First-principles data

orthorhombic Fe2MnGe3 in Cmmm, compare: mixture / PBEsol against the same mixture relaxed again / PBEsol decomposition energy ΔE_decomp (compound minus competing-phase mixture): -110 meV per atom
triclinic gadolinium bromotungstate in P-1 / r2SCAN+U / ΔH_f: -2.66 eV atom⁻¹
monoclinic CuLa3O6 in P2/m / r2SCAN+U / 4-phonon to total scattering rate ratio τ_4ph⁻¹/τ_tot⁻¹ for heat-carrying modes (phonon BTE, r2SCAN+U, 300 K): 6.0 %
monoclinic Pt8LiP2 in C2/m / DFT (r2SCAN) / density ρ: 15.61 g/cm3 / decomposition energy ΔE_d (compound minus competing phases): 30 meV per atom / crystal binding energy relative to isolated atoms: 5.30 eV atom⁻¹ / N(E_F): 0.48 per eV per atom
Tb5Te7 in C2/m / r2SCAN+rVV10 / density ρ: 7.29 g/cm3 / decomposition energy ΔE_d (compound minus competing phases): 30 meV per atom / N(E_F): 0.21 per eV per atom
molybdenite (molybdenum disulfide) in P63/mmc / TASK / computed difference between the minimum direct gap and the fundamental gap with the TASK functional: 0.77 eV
Zn2GeS4 in I-42m / HSE06, on the structure from B3LYP, of the electrons alone, at long wavelengths / index of refraction calculated with HSE06: 2.245 / birefringence Δn calculated with HSE06: 0.050
monoclinic AuNiSb4 in P21/c / G0W0 from r2SCAN / hot-electron lifetime at 2 eV (G0W0): 7.7 fs / single-shot GW inelastic MFP of excited electrons at 2 eV: 4.1 nm / single-shot GW inelastic MFP of excited electrons at 5 eV: 1.6 nm / quasihole lifetime at 2 eV from one-shot GW: 8.7 fs / inelastic scattering length of holes at 2 eV in the G0W0 approximation: 1.7 nm